First-principles data

At the DFT-r2SCAN level, La3Rh7Pd2 (R-3m) shows an elastic constant (C11) of 230 GPa, an elastic constant (C12) of 138 GPa, an elastic constant (C13) of 102 GPa, an elastic constant (C33) of 245 GPa, an elastic constant (C44) of 42.4 GPa and an elastic constant (C14) of 14.8 GPa. At the r2SCAN+rVV10 level, GeAsTe3 (P2_1/m) shows an elastic constant (C44) of 17.1 GPa, an elastic constant (C55) of 15.1 GPa, an elastic constant (C66) of 10.0 GPa, an elastic constant (C15) of -0.7 GPa, an elastic constant (C25) of -3.3 GPa and an elastic constant (C35) of 8.6 GPa. At the DFT-r2SCAN level, Fe2Ba2P2N (C2/m) shows an elastic constant (C44) of 30.6 GPa, an elastic constant (C55) of 39.3 GPa, an elastic constant (C66) of 44.3 GPa, an elastic constant (C15) of -3.5 GPa, an elastic constant (C25) of 9.9 GPa and an elastic constant (C35) of -6.9 GPa. According to DFT-r2SCAN, Sc2Ba3O5F2 (I4/mmm) has an elastic constant (C11) of 181 GPa, an elastic constant (C12) of 76.0 GPa, an elastic constant (C13) of 62.3 GPa, an elastic constant (C33) of 142 GPa, an elastic constant (C44) of 32.6 GPa and an elastic constant (C66) of 76.3 GPa. According to DFT-r2SCAN, copper gold sulfide (Cu3AuS2) (P1) has an elastic constant (C24) of 7.0 GPa, an elastic constant (C25) of -4.7 GPa, an elastic constant (C26) of -14.3 GPa, an elastic constant (C34) of 5.0 GPa, an elastic constant (C35) of 2.8 GPa and an elastic constant (C36) of -10.1 GPa. At the r2SCAN+rVV10 level, C10H6N6O3 (P-1) shows an elastic constant (C24) of 3.6 GPa, an elastic constant (C25) of 1.0 GPa, an elastic constant (C26) of 4.7 GPa, an elastic constant (C34) of 4.0 GPa, an elastic constant (C35) of -1.2 GPa and an elastic constant (C36) of 0.5 GPa. According to DFT-r2SCAN, Na2HTeSO5F3 (P2_1/c) has an elastic constant (C44) of 19.8 GPa, an elastic constant (C55) of 18.7 GPa, an elastic constant (C66) of 16.3 GPa, an elastic constant (C15) of 6.8 GPa, an elastic constant (C25) of -2.7 GPa and an elastic constant (C35) of 4.7 GPa. According to DFT-r2SCAN, LaNiC2 (Cc) has an elastic constant (C11) of 240 GPa, an elastic constant (C12) of 84.1 GPa, an elastic constant (C13) of 86.1 GPa, an elastic constant (C22) of 233 GPa, an elastic constant (C23) of 90.0 GPa and an elastic constant (C33) of 297 GPa. According to DFT-r2SCAN, calcium niobium oxide (CaNbO3) (P-1) has an elastic constant (C45) of 4.0 GPa, an elastic constant (C46) of 11.8 GPa and an elastic constant (C56) of 8.6 GPa. According to DFT-r2SCAN, YRhSi (Pnma) has an elastic constant (C44) of 92.1 GPa, an elastic constant (C55) of 67.0 GPa and an elastic constant (C66) of 82.5 GPa. According to r2SCAN+rVV10, CdIn4As4S (R3m) has an elastic constant (C11) of 102 GPa, an elastic constant (C12) of 42.3 GPa, an elastic constant (C13) of 35.8 GPa, an elastic constant (C33) of 107 GPa, an elastic constant (C44) of 22.1 GPa and an elastic constant (C14) of -9.1 GPa. At the r2SCAN+rVV10 level, Sb2AsS2 (C2/m) shows an elastic constant (C46) of -1.8 GPa.